With r2SCAN+rVV10, we obtain for parapierrotite (TlSb5S8) a valence-band separation Ev1 − Ev2 of 0.00 eV. With r2SCAN+rVV10, we obtain for Ba6TeSe2S3 [C2/m] a valence-band separation Ev1 − Ev2 of 0.11 eV. With r2SCAN+rVV10, we obtain for Cs2Se2O5 [Cm, no. 8] a valence-band separation Ev1 − Ev2 of 0.16 eV. With r²SCAN, we obtain for KTmSiS4 [P2_1, no. 4] a valence-band separation Ev1 − Ev2 of 0.00 eV. Calculations on CsAgAc2F8 [P2/m, no. 10] with r²SCAN yield a valence-band separation Ev1 − Ev2 of 0.54 eV. With r²SCAN, we obtain for Na4CdTeO6 [C2] a valence-band separation Ev1 − Ev2 of 0.01 eV. With r²SCAN, we obtain for BaLaAlO4 [P2_12_12_1, no. 19] a valence-band separation Ev1 − Ev2 of 0.00 eV. With r²SCAN, we obtain for KLuGe2O6 [C2/c, no. 15] a valence-band separation Ev1 − Ev2 of 0.04 eV. Calculations on K6GaAs3 [P21/m] with r2SCAN+rVV10 yield a valence-band separation Ev1 − Ev2 of 0.08 eV. With r²SCAN, we obtain for Rb2CdCr2O8·2H2O [P-1, no. 2] a valence-band separation Ev1 − Ev2 of 0.03 eV. Calculations on C20H22F4O6S2 [C2, no. 5] with r2SCAN+rVV10 yield a valence-band separation Ev1 − Ev2 of 0.00 eV. With r2SCAN+rVV10, we obtain for C9H11NO3S [P2_1/m, no. 11] a valence-band separation Ev1 − Ev2 of 0.00 eV. With r²SCAN, we obtain for monocalcium aluminate (CaAl2O4) [P2_1, no. 4] a valence-band separation Ev1 − Ev2 of 0.00 eV. Calculations on C15H8ClNO2 [P-1, no. 2] with r2SCAN+rVV10 yield a valence-band separation Ev1 − Ev2 of 0.06 eV. With r²SCAN, we obtain for Ca2ZrS4 [Pbam] a valence-band separation Ev1 − Ev2 of 0.17 eV. With r2SCAN+rVV10, we obtain for CaLaAgTeSe2 [Cmcm] a valence-band separation Ev1 − Ev2 of 0.12 eV. With r2SCAN+rVV10, we obtain for KCuCdS2 [P2/c, no. 13] a valence-band separation Ev1 − Ev2 of 0.22 eV. With r2SCAN+rVV10, we obtain for Na3Tm2SbTe6 [C2/m, no. 12] a valence-band separation Ev1 − Ev2 of 0.18 eV. With r²SCAN, we obtain for Y2Be2GeO7 [P-42_1m, no. 113] a valence-band separation Ev1 − Ev2 of 0.00 eV. Calculations on KAcTiS4 [P2_1/m, no. 11] with r2SCAN+rVV10 yield a valence-band separation Ev1 − Ev2 of 0.03 eV. Calculations on BaW2O6(TeO3) [Pnma, no. 62] with r²SCAN yield a valence-band separation Ev1 − Ev2 of 0.00 eV. Calculations on AuCl5 [Cmcm, no. 63] with r2SCAN+rVV10 yield a valence-band separation Ev1 − Ev2 of 0.00 eV. With r2SCAN+rVV10, we obtain for C14H14N4O7 [P21] a valence-band separation Ev1 − Ev2 of 0.18 eV. With r²SCAN, we obtain for K3La2YO6 [C2/m, no. 12] a valence-band separation Ev1 − Ev2 of 0.07 eV. With r2SCAN+rVV10, we obtain for C6H16In2N2Se5 [C2/c, no. 15] a valence-band separation Ev1 − Ev2 of 0.00 eV. With r²SCAN, we obtain for ScIrZn4 [F-43m, no. 216] a valence-band separation Ev1 − Ev2 of 1.53 eV. Calculations on (H3O)Br·H2O [P2_1/c, no. 14] with r2SCAN+rVV10 yield a valence-band separation Ev1 − Ev2 of 0.00 eV. With r²SCAN, we obtain for Bi4PdO7 [C2/m] a valence-band separation Ev1 − Ev2 of 0.22 eV. With r2SCAN+rVV10, we obtain for K2AgVSe4 [Fddd, no. 70] a valence-band separation Ev1 − Ev2 of 0.07 eV. With r2SCAN+rVV10, we obtain for KSrPrBr6 [P-31c, no. 163] a valence-band separation Ev1 − Ev2 of 0.01 eV. Calculations on KSnBi [P6_3mc, no. 186] with r2SCAN+rVV10 yield a valence-band separation Ev1 − Ev2 of 0.50 eV. With r2SCAN+rVV10, we obtain for Sr3NbAs3O [Pnma, no. 62] a valence-band separation Ev1 − Ev2 of 0.00 eV.